Simulation summary

At the DFT-r2SCAN level, Y4HfRh5 (space group P4/mmm, tetragonal) shows a mean atomic volume of 19.4 Å^3/atom.